First-principles data

Within PBE+U, Ba<sub>3</sub>Zr<sub>2</sub>SnO<sub>9</sub> (space group Cmmm) (remark: doubtful) is found to have a directional harmonic mean hole mass ⟨1/m<sub>h</sub>*⟩⁻¹ of 1.176 m_0.

TiRuO3 (space group R3c) was studied in DFT (PBEsol), where its directional harmonic mean hole mass ⟨1/m<sub>h</sub>*⟩⁻¹ equals 0.597 m_0.

Al<sub>4</sub>As<sub>3</sub>P (space group P-43m) was studied in DFT (PBEsol), where its directional harmonic mean hole mass ⟨1/m<sub>h</sub>*⟩⁻¹ equals 0.260 m_0, its Voigt–Reuss–Hill shear modulus equals 40.97 GPa, its modulus of elasticity (Hill average) equals 104.2 GPa, its maximum phonon frequency at Γ (simulation cell) equals 394.9 1/cm, its ΔE<sub>mix</sub> vs. F-43m AlAs and F-43m AlP equals 5.049 meV atom⁻¹ and its Poisson's ratio from the Hill-averaged bulk and shear moduli equals 0.271.

Within r2SCAN meta-GGA, a two-dimensional (2D) nanosheet of Pb2SeSO6 is found to have a directional harmonic mean hole mass ⟨1/m<sub>h</sub>*⟩⁻¹ of 8.636 m_0.

A two-dimensional (2D) nanosheet of r-BN (4 layers) was studied in DFT-LDA, where its directional harmonic mean hole mass ⟨1/m<sub>h</sub>*⟩⁻¹ equals 1.092 m_0.

SnSiO4 (space group Pnc2) was studied in r2SCAN meta-GGA, where its directional harmonic mean hole mass ⟨1/m<sub>h</sub>*⟩⁻¹ equals 1.924 m_0.

Within DFT (PBEsol), Ac<sub>4</sub>O<sub>4</sub>BrCl<sub>3</sub> (space group I4mm) (remark: doubtful) is found to have a directional harmonic mean hole mass ⟨1/m<sub>h</sub>*⟩⁻¹ of 1.486 m_0.

Mg2CdZn3O6 (space group R3) was studied in r2SCAN meta-GGA (remark: doubtful), where its directional harmonic mean hole mass ⟨1/m<sub>h</sub>*⟩⁻¹ equals 0.766 m_0.

Mg<sub>2</sub>TiGeO<sub>6</sub> (space group R3) was studied in DFT (PBEsol), where its directional harmonic mean hole mass ⟨1/m<sub>h</sub>*⟩⁻¹ equals 1.578 m_0.

Within r2SCAN meta-GGA, MgZn<sub>4</sub>S<sub>5</sub> (space group Imm2) is found to have a directional harmonic mean hole mass ⟨1/m<sub>h</sub>*⟩⁻¹ of 0.460 m_0 and a maximum phonon frequency at Γ (simulation cell) of 370.8 1/cm.

Li<sub>2</sub>TaNbO<sub>6</sub> (space group I4mm) was studied in DFT (PBEsol) (remark: doubtful), where its directional harmonic mean hole mass ⟨1/m<sub>h</sub>*⟩⁻¹ equals 1.618 m_0.

Within DFT (PBEsol), Ta3NbO10 (space group P1) is found to have a directional harmonic mean hole mass ⟨1/m<sub>h</sub>*⟩⁻¹ of 3.941 m_0 and a ΔE<sub>mix</sub> vs. C2/c Nb<sub>2</sub>O<sub>5</sub> and C2/c Ta<sub>2</sub>O<sub>5</sub> of 0.673 meV atom⁻¹.

Within DFT-LDA, Cd<sub>2</sub>MgZn<sub>7</sub>Te<sub>10</sub> (space group Pm) is found to have a directional harmonic mean hole mass ⟨1/m<sub>h</sub>*⟩⁻¹ of 0.228 m_0.

Within r2SCAN meta-GGA, HfZrTiGeO8 (space group I-4) is found to have a directional harmonic mean hole mass ⟨1/m<sub>h</sub>*⟩⁻¹ of 2.181 m_0.

Pb<sub>5</sub>Se<sub>4</sub>Te (space group R-3m) was studied in DFT (PBEsol) (remark: doubtful: the gap is so narrow that the bands may be inverted), where its directional harmonic mean hole mass ⟨1/m<sub>h</sub>*⟩⁻¹ equals 0.098 m_0.

BPC<sub>2</sub> (space group P222<sub>1</sub>) was studied in RPBE, where its directional harmonic mean hole mass ⟨1/m<sub>h</sub>*⟩⁻¹ equals 0.291 m_0.

SnGeBi<sub>4</sub>Te<sub>8</sub> (space group P-1) was studied in rVV10, where its directional harmonic mean hole mass ⟨1/m<sub>h</sub>*⟩⁻¹ equals 0.104 m_0.

Ba<sub>3</sub>Zn<sub>3</sub>As<sub>2</sub>TeO<sub>14</sub> (space group P321) was studied in PBE+D3, where its directional harmonic mean hole mass ⟨1/m<sub>h</sub>*⟩⁻¹ equals 3.941 m_0.

BaCaMo2O8 (space group I-4) was studied in DFT (PBEsol) (remark: doubtful), where its directional harmonic mean hole mass ⟨1/m<sub>h</sub>*⟩⁻¹ equals 2.485 m_0.

Within DFT-LDA, a two-dimensional (2D) nanosheet of Sc<sub>2</sub>Ge<sub>2</sub>S<sub>5</sub> (space group P-3m1) (1 layer) is found to have a directional harmonic mean hole mass ⟨1/m<sub>h</sub>*⟩⁻¹ of 1.319 m_0.

ScAl<sub>4</sub>InN<sub>6</sub> (space group Cm) was studied in vdW-DF-cx, where its directional harmonic mean hole mass ⟨1/m<sub>h</sub>*⟩⁻¹ equals 0.892 m_0 and its ΔE<sub>mix</sub> vs. C2/m Sc<sub>5</sub>InN<sub>6</sub> and C2/m Al<sub>5</sub>InN<sub>6</sub> equals 53.61 meV atom⁻¹.

Within GLLB-SC, a sheet of WMoS3Se (space group Pm) (2 layers) is found to have a directional harmonic mean hole mass ⟨1/m<sub>h</sub>*⟩⁻¹ of 1.110 m_0.

A sheet of V2MoO8 was studied in r2SCAN+D3(BJ), where its directional harmonic mean hole mass ⟨1/m<sub>h</sub>*⟩⁻¹ equals 5.747 m_0.

Within SCAN, K<sub>2</sub>BiSbF<sub>12</sub> (space group Cmmm) (remark: doubtful) is found to have a directional harmonic mean hole mass ⟨1/m<sub>h</sub>*⟩⁻¹ of 6.364 m_0.